Computed values

- CoAuSn6 (No. 148), substitutional iron on the cobalt site, 1 in 4: PBEsol substitution energy 0.77 eV
- Pd12CuIn3 (No. 123), substitutional cadmium on the indium site (site 1 of 2), 1 in 6: r2SCAN-L (remark: doubtful: it includes the strain energy of another functional's geometry) substitution energy 0.74 eV
- stannite Cu2HgGeS4 (No. 121), substitutional arsenic on the mercury site, 1 in 4: LDA (remark: doubtful: it includes the strain energy of another functional's geometry) substitution energy 1.60 eV
- Mn2AlSi (No. 123), substitutional antimony on the silicon site, 1 in 8: PBEsol substitution energy 2.50 eV
- Y2Pt4NiGa3 (No. 21), substitutional gold on the platinum site (site 2 of 3), 1 in 12: PET-OMat-S (machine-learned potential) substitution energy 0.97 eV
- CaRh2GaSi (No. 107), substitutional tin on the gallium site, 1 in 5: r²SCAN substitution energy 0.48 eV
- In6GaSb7 (No. 12), substitutional tin on the indium site (site 1 of 3), 1 in 18: LDA (remark: doubtful: it includes the strain energy of another functional's geometry) substitution energy 0.05 eV
- CoAgAl3 (No. 156), substitutional tin on the aluminum site (8-fold site), 1 in 18: r²SCAN substitution energy 0.58 eV
- MnPd4Cu3 (No. 123), substitutional silver on the copper site (site 2 of 3), 1 in 12: r2SCAN+rVV10 (remark: not the ground state) substitution energy 0.35 eV
- Ni3Al8 (No. 12), substitutional copper on the nickel site (next to 12 Al), 1 in 9: LDA (remark: doubtful: it includes the strain energy of another functional's geometry) substitution energy 0.81 eV
- BiTeO3I (No. 14), substitutional lead on the bismuth site, 1 in 4: rVV10 substitution energy 0.90 eV
- ferroelectric lithium metaniobate, substitutional calcium on the niobium site, 1 in 8: r²SCAN substitution energy 7.77 eV
- CaPt4Al6 (No. 187), substitutional mercury on the aluminum site (5-fold site), 1 in 18: r2SCAN+SOC (remark: doubtful: it includes the strain energy of another functional's geometry) substitution energy 1.85 eV
- IrN2 (P21/c), As substituting for N (site 1 of 2), 1 in 32: r²SCAN substitution energy 2.07 eV
- VMnAl2 (P4/mmm), Ni substituting for Mn, 1 in 8: PBEsol substitution energy -0.60 eV
- In4Au3SnBi (P3m1), Ga substituting for In (site 4 of 4), 1 in 16: PET-MAD-S 1.6 (machine-learned potential) substitution energy 0.31 eV